First-principles data

Gd$_3$In$_5$S$_{12}$ (space group P3m1) / r2SCAN / atomic volume: 26 A^3/atom
NiPd11Tl4H3 (space group P4/mmm) / r2SCAN / compression modulus: 147 GPa
CaMnFe$_4$O$_8$ (space group R3m) / r2SCAN+U / atomic volume: 12 A^3/atom
CuMoO$_4$ (cupric molybdate) (space group C2/c) / r2SCAN+U / net magnetization: 0.0 μ_B/atom